[r2SCAN+rVV10] BaH₄Se₃ (Pmc2₁): hole eff. mass (a direction) = 2.0 m0, m_h* (∥ c) = 2.2 m0, b-axis hole mass m_h,b = 5.0 m0
[r2SCAN+rVV10] ThLi₂Rb₂S₄ (C2/m): formation enthalpy = -1.82 eV per atom